Calculations on a nitrogen-on-indium antisite defect in ordered In₀.₁₂₅Al₀.₈₇₅N in Cm, no. 8 with HSE06 yield a zero-phonon line energy E_ZPL for capture of a hole by the defect with charge 0 of 2.32 eV, an E_rel (h⁺ capture at q = 0) of 0.98 eV, an average vibrational quantum for hole capture by a center of charge 0 of 67 meV, a lower-bound estimate of the Huang–Rhys parameter S for hole trapping in charge state 0 of 14.7, a classical barrier ΔE_b for non-radiative hole capture in the 0 charge state of 0.46 eV and a PL peak position for radiative hole capture by the 0 charge state of 1.34 eV.

With r2SCAN, we obtain for the (11-20) surface plane of ZnO (zinc oxide) in P6₃mc, no. 186 (ZnO termination above ZnO) a mean in-plane tensile surface stress of -0.5 N/m.

With r2SCAN, we obtain for arsenic diffusing interstitially in zinc-blende boron nitride (net charge +5) (remark: In r2SCAN a form with the displaced host atom further from the guest, or the host further rearranged, lies up to 1.0 eV below the lowest compact form; this method missed its lab check) a migration barrier in all three dimensions of 7.20 eV.

With r²SCAN+U, we obtain for a random alloy of Ni0.75Zn0.25O in Fm-3m a volume of 9.3 Å³ per atom.

With HSE06, we obtain for orthorhombic distrontium germanide (101) (Sr termination above Ge, from the bulk band edges) an electron affinity (EA) of 1.94 eV.

Calculations on a hole trapped by its own lattice distortion in Li₂O₂Pd in Immm, no. 71 with r2SCAN yield an E_trap of 0.23 eV, an energy level above the valence band maximum of 0.63 eV and a lattice deformation energy of 0.40 eV.

Calculations on HgSe₄SnTl₂ (110) in I-42m, no. 121 (a half-occupied layer of Tl termination above Se, from the bulk band edges) with HSE06 yield an electron affinity (EA) of 3.35 eV.

Calculations on Au₃La₃Sb₄ (211) in I-43d, no. 220 (Au termination above 2 Sb, from the bulk band edges) with r²SCAN+rVV10 yield an ionization potential (IP) of 5.13 eV.

With r2SCAN, we obtain for the (0001) surface plane of BaCu₂SnS₄ (CBTS) in P3₁21, no. 152 (a half-occupied layer of Ba termination above S) a specific surface energy of 0.52 J m-2.

With r²SCAN+rVV10, we obtain for C₁₂H₈Ag₂FeN₈ (001) in C2/c, no. 15 (a half-occupied layer of Ag termination above CH) a specific surface energy of 0.33 J m-2.

Calculations on a self-localized electron in AgBaScSe₃ in P2₁/m, no. 11 with r²SCAN+rVV10 (remark: no self-trapped carrier was found) yield an E_trap of 0.00 eV.

With HSE06, we obtain for the (01-15) surface of BaCa2V2O8 in R-3 (ending in O over O and O, from the bulk band edges) an electron affinity (EA) of 2.83 eV.